{"compound": "Sr4Ca", "space_group": "C2/m", "method": "r²SCAN", "44 component of the elastic stiffness tensor in Voigt notation [GPa]": 8.6, "55 component of the elastic stiffness tensor in Voigt notation [GPa]": 5.6, "66 component of the elastic stiffness tensor in Voigt notation [GPa]": 3.7, "15 component of the elastic stiffness tensor in Voigt notation [GPa]": 1.3, "25 component of the elastic stiffness tensor in Voigt notation [GPa]": 2.9, "35 component of the elastic stiffness tensor in Voigt notation [GPa]": -3.5}
{"compound": "LiTi₂Cl₆", "space_group": "C2/m, #12", "method": "r2SCAN+U+rVV10 shifted to the HSE06 gap", "long-wavelength index of refraction": 2.21, "electronic dielectric constant": 4.88, "long-wavelength Δn": 0.895, "Δn at 589 nm": 1.076, "optical absorption edge at 1 μm⁻¹ (direct transitions only) [eV]": 1.21, "calculated optical absorption onset relative to E_g [eV]": 0.00}
{"compound": "CuSbSe", "space_group": "Pnma, #62", "method": "r²SCAN", "real part of the relative permittivity at 633 nm": 11, "dielectric loss factor ε″ at 633 nm wavelength": 11}
{"compound": "Al₂Si₂O₅(OH)₄", "space_group": "Cc, #9", "method": "HSE06", "calculated direct band gap [eV]": 7.16, "calculated SOC-corrected band gap [eV]": 7.07}
{"compound": "KGaSn₂F₈", "space_group": "P1̄, #2", "method": "r2SCAN shifted to the HSE06 gap", "long-wavelength index of refraction": 1.61, "electronic dielectric constant": 2.58, "589 nm refractive index": 1.63, "long-wavelength Δn": 0.029, "Δn at 589 nm": 0.034, "Abbe number (ν_d)": 30}
{"compound": "Ag₃Zn₅", "space_group": "Cmmm, #65", "method": "r²SCAN", "number of 4d electrons per silver atom in filled states": 9.9, "centre of gravity of the occupied Ag 4d states with respect to the Fermi energy [eV]": -5.54, "number of 3d electrons per zinc atom in filled states": 10, "centre of gravity of the occupied Zn 3d states with respect to the Fermi energy [eV]": -7.96}
{"compound": "Ni6ZnSb", "space_group": "P-6m2", "method": "r²SCAN", "remark": "metallic, and in good metals electrons carry most of the heat", "bulk/shear modulus ratio": 2.48, "longitudinal sound velocity v_L [km/s]": 5.51, "v_t [km/s]": 2.82, "average elastic wave velocity v_m [km/s]": 3.16, "Debye temperature [K]": 414, "minimum lattice contribution to the thermal conductivity [W m⁻¹ K⁻¹]": 1.2}
{"compound": "Zr₃Cu₂Zn₃", "space_group": "P6̄2m, #189", "method": "r²SCAN", "ρλ product along the least favorable axis [×10⁻¹⁶ Ω m²]": 35.0}
{"compound": "TiRhGa₃", "space_group": "Pm3̄m, #221", "method": "r²SCAN", "number of 4p electrons per gallium atom in filled states": 2.2, "centre of gravity of the occupied Ga 4p states with respect to the Fermi energy [eV]": -4.20}
{"compound": "Sc4NiGe8", "space_group": "Pmm2", "method": "r²SCAN", "number of 4p electrons per germanium atom in filled states": 2.9, "centre of gravity of the occupied Ge 4p states with respect to the Fermi energy [eV]": -3.35}
{"compound": "Tb3InN", "space_group": "Pm-3m", "method": "r²SCAN", "real part of the relative permittivity at 633 nm": 6.9, "dielectric loss factor ε″ at 633 nm wavelength": 33}
{"compound": "TiMn₂P₁₂", "space_group": "C2/c, #15", "method": "r²SCAN", "number of 3d electrons per titanium atom in filled states": 2.9, "centre of gravity of the occupied Ti 3d states with respect to the Fermi energy [eV]": -2.10, "number of 3d electrons per manganese atom in filled states": 6.1, "centre of gravity of the occupied Mn 3d states with respect to the Fermi energy [eV]": -1.93, "number of 3p electrons per phosphorus atom in filled states": 3.4, "centre of gravity of the occupied P 3p states with respect to the Fermi energy [eV]": -4.68}
{"compound": "K₂Ga₂Sb₂O₇", "space_group": "P3̄m1, #164", "method": "r²SCAN", "m* of holes parallel to the (001) plane [m0]": 6.8, "hole effective mass along the c axis [m0]": 1.2}
{"compound": "Sc3Ru2Pt", "space_group": "P4/mmm", "method": "r²SCAN", "B_0 [GPa]": 154}
{"compound": "La₃Rh₄Zn₄", "space_group": "Immm, #71", "method": "r²SCAN", "main component V_zz of the EFG tensor at Zn [×10²¹ V/m²]": -1.68, "Zn quadrupolar asymmetry parameter η_Q": 0.68, "magnitude of the Zn quadrupole coupling constant [MHz]": 4.95, "highest-frequency Zn NQR line [MHz]": 1.38}
{"compound": "Sr3Ag4Au2", "space_group": "C2/m", "method": "r²SCAN", "real part of the relative permittivity at 633 nm": -5.8, "dielectric loss factor ε″ at 633 nm wavelength": 13}